Calculated properties

Rh2ZnPdBi8 [I4/mmm] by r2SCAN+SOC -> volume 26 Å³ per atom
In3Ga2As2Sb3 [R3m, No. 160] by r2SCAN+SOC (remark: doubtful: it includes the strain energy of another functional's geometry) -> formation energy -0.3 eV per atom
Bi2Al4O9 [Pbam, No. 55], Cd-for-Al substitution (6-fold site), 1 of 8 replaced by GGA-PBEsol -> substitution energy 7.3 eV
IrBiSe [P213, No. 198] by r²SCAN -> onset of strong absorption (10 per μm) 1.397 eV, reflectance at 589 nm 54.19 %, refractive index at 589 nm 4.685, extinction coefficient at 589 nm 2.930, refractive index at 193 nm 1.536, extinction coefficient at 193 nm 2.444
HfPdAgAl [F-43m, No. 216] by PET-OMAD-S (machine-learned potential) -> formation energy -0.5 eV per atom
AuIn2 [Fm-3m, No. 225], Y-for-Au substitution, 1 of 8 replaced by PET-OMAD-S (machine-learned potential) -> substitution energy 1.5 eV
CaNbB4 [P6/mmm, No. 191] by SevenNet-l3i5 (machine-learned potential) -> bulk modulus 204 GPa
K4Si2As3P [Cm] by vdW-DF3-opt1 -> formation energy -0.5 eV per atom
Sc2MnGe2 [P4/mbm, No. 127] by GGA-PBEsol (remark: not the ground state) -> formation energy -0.7 eV per atom
LaRu2P2(101) slab [I4/mmm, No. 139], 11.3 Å slab by PET-OMat-S (machine-learned potential) -> surface energy 1.5 J/m²
CoAgCu3 [I4mm, No. 107], neutral antisite Ag on the Co sublattice, periodic cell with 25 atoms by GGA-PBEsol -> density of states within about 0.4 eV of the Fermi level 0.586 states/eV per atom, spin polarisation near the Fermi level -50.95 %, net spin moment of the cell 6.263 μB, largest spin moment on one atom 1.565 μB
Zr2Cr3Si [P63/mmc] by optB86b-vdW -> density of states within about 0.4 eV of the Fermi level 0.917 states/eV per atom
KIrF6 (potassium hexafluoroiridate(V)) [R-3m, No. 166], (11-20) slab, 11.4 Å slab by r²SCAN -> ionization energy 7.4 eV
HfZrNbS6 [P312], sheet, 4 layers by r2SCAN+D3(BJ) -> density of states within about 0.2 eV of the Fermi level 0.486 states/eV per atom
Sn3Ge3Si4 [Cm, No. 8], As-for-Ge substitution (next to 1 Ge, 1 Si and 2 Sn), 1 of 9 replaced by GGA-PBEsol -> density of states within about 0.4 eV of the Fermi level 0.216 states/eV per atom
MnCoSb [Fm-3m, No. 225], Ga-for-Sb substitution (site 1 of 2), 1 of 8 replaced by r²SCAN -> density of states within about 0.4 eV of the Fermi level 0.453 states/eV per atom, spin polarisation near the Fermi level 11.47 %, net spin moment of the cell 33.88 μB, largest spin moment on one atom 3.987 μB